Task: estimate the r2SCAN result for Mn2HfMg (P1) (remark: the magnetic order is undecided).
Answer: largest atomic magnetic moment 3.63 μ_B, saturation magnetisation μ_0M_s 0.02 T, abs((N_↑ − N_↓)/(N_↑ + N_↓)) at E_F 18 % and energetic preference for ferromagnetism over the lowest-lying alternative ordering -143 meV per magnetic atom

Q: What does r2SCAN+rVV10 give for WSbO5 (P21)?
A: The computed min. direct gap is 1.37 eV.

Task: estimate the r2SCAN result for Ga5ScAs (Pmm2).
Answer: average volume per atom 20.5 Å^3/atom

Task: estimate the r2SCAN result for LaMnFeCrN4 (P1).
Answer: formation energy from the elements -0.78 eV/atom

Q: What does r2SCAN+rVV10 give for FeZnBi2Te5 (Pm)?
A: The net spin moment is 0.00 μB/atom.

Task: estimate the r2SCAN result for K4CuSb3 (P-1).
Answer: formation energy from the elements -0.47 eV/atom

Task: estimate the r2SCAN result for CaMgFeTe3 (Cc).
Answer: mass density 3.99 g/cm^3, energy relative to competing phases 178 meV atom⁻¹ and cohesive energy 3.41 eV/atom

Task: estimate the r2SCAN+rVV10 result for MoCs8As14O4 (C2).
Answer: net spin moment 0.00 μB/atom

Task: estimate the r2SCAN result for rutile-type palladium(II) fluoride.
Answer: bulk modulus K 100 GPa

Q: What does r2SCAN+rVV10 give for Ga3Cd2P3Se2 (Imm2) (spin polarisation off)?
A: The average volume per atom is 22.9 Å^3/atom.

Task: estimate the AFQMC on the volume (against r2SCAN) result for rocksaline WMgN2.
Answer: relative change in cell volume on going from DFT to auxiliary-field QMC -0.2 %

Q: What does r2SCAN+U give for CuCoF3 (Pmma)?
A: The largest atomic magnetic moment is 2.59 μ_B, the saturation magnetisation μ_0M_s is 0.00 T and the energetic preference for ferromagnetism over the lowest-lying alternative ordering is -20 meV per magnetic atom.

Q: What does r2SCANh give for InSc2Ba3LiSb2O5 (I-4m2)?
A: The formation energy from the elements is -2.54 eV/atom.

Q: What does r2SCAN give for Rh2La3Sb3 (R-3m)?
A: The mass density is 7.42 g/cm^3, the energy relative to competing phases is 37 meV atom⁻¹, the cohesive energy is 4.96 eV/atom and the density of states at the Fermi energy is 0.89 per eV per atom.

Task: estimate the r2SCAN+rVV10 result for CaSn3Te4 (Pm-3m) (remark: without spin-orbit coupling).
Answer: computed energy band gap 0.20 eV

Task: estimate the PBEsol+DMFT at 600 K with a fixed double counting result for Ti4Cr2AlSn (I-42d).
Answer: minimum of the magnetic-ion character at the VBM and at the CBM (DMFT, 0 if gapless or if the gap is set by a wide band) 0.00 %

Q: What does r2SCAN give for Sr3BiMnFeTa2O12 (Cc)?
A: The mass density is 7.24 g/cm^3, the energy relative to competing phases is 42 meV atom⁻¹ and the cohesive energy is 6.00 eV/atom.

Task: estimate the HSE06+D3 result for Al2CO5 (P-1).
Answer: computed energy band gap 7.33 eV

Task: estimate the r2SCAN result for Ca3Fe3As5P (P-1).
Answer: G 42 GPa and Young's modulus 103 GPa

Q: What does r2SCAN+U+rVV10 give for GeW2O7 (P4/nmm)?
A: The net spin moment is 0.00 μB/atom.

Q: What does r2SCAN+rVV10 give for GeSb2S7 (P-421m)?
A: The average volume per atom is 28.6 Å^3/atom.

Q: What does HSE06 give for IrNi3O6 (R3)?
A: The average volume per atom is 10.0 Å^3/atom.

Task: estimate the r2SCAN result for HfGaN (Pma2).
Answer: mass density 10.28 g/cm^3, energy relative to competing phases 82 meV atom⁻¹, cohesive energy 5.86 eV/atom and density of states at the Fermi energy 0.27 per eV per atom

Task: estimate the r2SCAN+rVV10 result for InCuBi2O6 (P-1).
Answer: net spin moment 0.00 μB/atom